Q: What does ωB97M-V/C-PCM//B3LYP-D4 give for HO<sub>2</sub>⁻-driven aqueous oxidation of Si-H in the SiH(NH<sub>2</sub>)<sub>2</sub>-H model cluster of hydrogen-rich nitride or polysilazane (explicit solvation by 3 extra waters, 1 molar etchant, oxidation in more than one elementary step) (remark: this method missed its lab check)?
A: The relative Gibbs energy of intermediate 3 (adduct, 25 °C, separated reactants = 0) is -11.3 kJ/mol and the ΔG<sub>PC</sub> relative to isolated reactants (T = 25 °C) is -436.1 kJ/mol.